| Compound | Case | Functional | Remark | Formation energy standard deviation among defect sites, charge +1 [eV] | Formation energy standard deviation among defect sites, charge 0 [eV] | Formation energy standard deviation among defect sites, charge -1 [eV] |
|---|---|---|---|---|---|---|
| N_O defect in amorphous InGaZnO₄ with a low mass density of 5.24 g cm⁻³ | Fermi level at the conduction-band minimum, relative to ½N₂ and ½O₂ | HSE06 (relaxed in HSE06) | a learned potential made the glass; not checked against measurements, and a related check on crystals missed | 0.38 | 0.16 | 0.33 |